{"formula": "amorphous Al2O3 with 7.2×10¹⁴ OH/cm²", "case": "MoO2Cl2 adsorbed on a full inhibitor layer of chlorotrimethylsilane (bound by SiMe3Cl + H* → SiC3H9* + HCl; 2.7 per nm²), less one molecule per cell,, 1.11 nm² supercell", "xc": "transition-state theory on optB88-vdW//r²SCAN+rVV10", "remark": "not checked against measurements; one patch of a glass that a learned potential made; the slab has a lower form; with estimated vibrations", "E_a(molecular desorption, 400 °C) in the Arrhenius rate law [eV]": 1.15, "decadic logarithm of the molecular desorption rate constant in s⁻¹ at 250 °C": 6.8, "decadic logarithm of the molecular desorption rate constant in s⁻¹ at 400 °C": 9.3, "decadic logarithm of the molecular desorption rate constant in s⁻¹ at 550 °C": 10.8}
{"formula": "amorphous MoO3 with 4.1 OH per nm² (a model of molybdenum's native oxide)", "case": "bis(acetylacetonato)dicarbonylruthenium adsorbed, 1.46 nm² cell", "xc": "transition-state theory on r²SCAN+rVV10", "remark": "not checked against measurements; one patch of a glass that a learned potential made", "E_a(molecular desorption, 250 °C) in the Arrhenius rate law [eV]": 1.16, "log10 of the frequency factor for molecular desorption in s⁻¹ at 250 °C": 19.8, "decadic logarithm of the molecular desorption rate constant in s⁻¹ at 150 °C": 5.9, "decadic logarithm of the molecular desorption rate constant in s⁻¹ at 250 °C": 8.6, "decadic logarithm of the molecular desorption rate constant in s⁻¹ at 350 °C": 10.4, "decadic logarithm of the molecular desorption rate constant in s⁻¹ at 450 °C": 11.7}
{"formula": "bare TiN(100)", "case": "MoCl5 adsorbed on a full inhibitor layer of acetic acid (bound by AcOH → C2H3O2* + ½ H2; 5.6 per nm²), less one molecule per cell,, 1.78 nm² cell", "xc": "transition-state theory on rev-vdW-DF2//r²SCAN+rVV10", "remark": "not checked against measurements; with estimated vibrations", "E_a(molecular desorption, 400 °C) in the Arrhenius rate law [eV]": 2.71, "decadic logarithm of the molecular desorption rate constant in s⁻¹ at 250 °C": -6.9, "decadic logarithm of the molecular desorption rate constant in s⁻¹ at 400 °C": -1.0, "decadic logarithm of the molecular desorption rate constant in s⁻¹ at 550 °C": 2.7}
{"formula": "amorphous SiO2 with 4.1×10¹⁴ OH/cm²", "case": "methoxytrimethylsilane adsorbed, 1.45 nm² supercell", "xc": "transition-state theory on rev-vdW-DF2//r²SCAN+rVV10", "remark": "not checked against measurements; one patch of a glass that a learned potential made; the slab has a lower form", "E_a(molecular desorption, 250 °C) in the Arrhenius rate law [eV]": 0.87, "decadic logarithm of the molecular desorption rate constant in s⁻¹ at 150 °C": 7.8, "decadic logarithm of the molecular desorption rate constant in s⁻¹ at 250 °C": 9.8, "decadic logarithm of the molecular desorption rate constant in s⁻¹ at 350 °C": 11.1, "decadic logarithm of the molecular desorption rate constant in s⁻¹ at 450 °C": 12.1}
{"formula": "bare Ru(0001)", "case": "HfI4 adsorbed on a full inhibitor layer of aniline (bound by aniline → C6H6N* + ½ H2; 1.9 per nm²), 1.57 nm² cell", "xc": "transition-state theory on rev-vdW-DF2//r²SCAN+rVV10", "remark": "not checked against measurements; with estimated vibrations", "E_a(molecular desorption, 250 °C) in the Arrhenius rate law [eV]": 1.60, "decadic logarithm of the molecular desorption rate constant in s⁻¹ at 150 °C": -0.6, "decadic logarithm of the molecular desorption rate constant in s⁻¹ at 250 °C": 3.1, "decadic logarithm of the molecular desorption rate constant in s⁻¹ at 350 °C": 5.5}
{"formula": "bare Mo(110)", "case": "bis(ethylcyclopentadienyl)ruthenium adsorbed on a full inhibitor layer of aniline (bound by aniline → C6H6N* + ½ H2; 2.6 per nm²), less one molecule per cell,, 1.54 nm² cell", "xc": "transition-state theory on optB88-vdW//r²SCAN+rVV10", "remark": "not checked against measurements; with estimated vibrations", "E_a(molecular desorption, 250 °C) in the Arrhenius rate law [eV]": 1.15, "decadic logarithm of the molecular desorption rate constant in s⁻¹ at 150 °C": 4.7, "decadic logarithm of the molecular desorption rate constant in s⁻¹ at 250 °C": 7.3, "decadic logarithm of the molecular desorption rate constant in s⁻¹ at 350 °C": 9.1}
{"formula": "amorphous Si3N4 film surface with NH2 and NH site densities of 4.3 and 4.3 nm⁻², respectively", "case": "trichloro(propyl)silane adsorbed, 1.16 nm² supercell", "xc": "transition-state theory on rev-vdW-DF2//r²SCAN+rVV10", "remark": "not checked against measurements; one patch of a glass that a learned potential made; the slab has a lower form", "E_a(molecular desorption, 250 °C) in the Arrhenius rate law [eV]": 0.50, "decadic logarithm of the molecular desorption rate constant in s⁻¹ at 150 °C": 11.5, "decadic logarithm of the molecular desorption rate constant in s⁻¹ at 250 °C": 12.6}
{"formula": "amorphous Si2N2O (1.7 NH2/nm², 3.4 OH/nm², 3.4 NH/nm²)", "case": "PH3 adsorbed, 1.18 nm² supercell", "xc": "transition-state theory on rev-vdW-DF2//r²SCAN+rVV10", "remark": "not checked against measurements; one patch of a glass that a learned potential made; the slab has a lower form", "E_a(molecular desorption, 250 °C) in the Arrhenius rate law [eV]": 0.19, "decadic logarithm of the molecular desorption rate constant in s⁻¹ at 150 °C": 12.1, "decadic logarithm of the molecular desorption rate constant in s⁻¹ at 250 °C": 12.6, "decadic logarithm of the molecular desorption rate constant in s⁻¹ at 350 °C": 12.9, "decadic logarithm of the molecular desorption rate constant in s⁻¹ at 450 °C": 13.0}
{"formula": "Cu(111) (clean surface)", "case": "RuO4 adsorbed on a full inhibitor layer of hexanethiol (bound by HexSH → C6H13S* + ½ H2; 6.1 per nm²), less one molecule per cell,, 1.48 nm² supercell", "xc": "transition-state theory on r²SCAN+rVV10", "remark": "not checked against measurements; with estimated vibrations", "E_a(molecular desorption, 250 °C) in the Arrhenius rate law [eV]": 3.14, "log10 of the frequency factor for molecular desorption in s⁻¹ at 250 °C": 17.0, "decadic logarithm of the molecular desorption rate constant in s⁻¹ at 150 °C": -20.5, "decadic logarithm of the molecular desorption rate constant in s⁻¹ at 250 °C": -13.3, "decadic logarithm of the molecular desorption rate constant in s⁻¹ at 350 °C": -8.4}
{"formula": "clean p(2×2)-reconstructed Ge(100) surface with asymmetric dimers", "case": "B2H6 adsorbed, 1.28 nm² supercell", "xc": "transition-state theory on HSE06-D3(BJ)//r²SCAN+rVV10", "remark": "not checked against measurements", "E_a(molecular desorption, 250 °C) in the Arrhenius rate law [eV]": 0.38, "decadic logarithm of the molecular desorption rate constant in s⁻¹ at 150 °C": 10.2, "decadic logarithm of the molecular desorption rate constant in s⁻¹ at 250 °C": 11.1, "decadic logarithm of the molecular desorption rate constant in s⁻¹ at 350 °C": 11.7, "decadic logarithm of the molecular desorption rate constant in s⁻¹ at 450 °C": 12.1}
{"formula": "Cu2O(100) with 5.6 bridging OH per nm² (a model of copper's native oxide), carrying the product of O-H* + Ru(PhEt)(Et-chd) → O-Ru(PhEt)(Et-chd·H)*", "case": "H2 adsorbed, 1.43 nm² supercell", "xc": "transition-state theory on rev-vdW-DF2//r²SCAN+rVV10", "remark": "not checked against measurements", "E_a(molecular desorption, 250 °C) in the Arrhenius rate law [eV]": 0.00, "decadic logarithm of the molecular desorption rate constant in s⁻¹ at 150 °C": 12.3, "decadic logarithm of the molecular desorption rate constant in s⁻¹ at 250 °C": 12.3, "decadic logarithm of the molecular desorption rate constant in s⁻¹ at 350 °C": 12.3, "decadic logarithm of the molecular desorption rate constant in s⁻¹ at 450 °C": 12.3}
{"formula": "amorphous TiO2 with 4.1 OH per nm²", "case": "MoCl5 adsorbed on a full inhibitor layer of aniline (bound by aniline + OH* → C6H6N* + H2O; 2.7 per nm²), less one molecule per cell,, 1.46 nm² cell", "xc": "transition-state theory on r²SCAN+rVV10", "remark": "not checked against measurements; one patch of a glass that a learned potential made; with estimated vibrations", "E_a(molecular desorption, 400 °C) in the Arrhenius rate law [eV]": 1.72, "log10 of the frequency factor for molecular desorption in s⁻¹ at 400 °C": 18.6, "decadic logarithm of the molecular desorption rate constant in s⁻¹ at 250 °C": 2.0, "decadic logarithm of the molecular desorption rate constant in s⁻¹ at 400 °C": 5.7, "decadic logarithm of the molecular desorption rate constant in s⁻¹ at 550 °C": 8.0}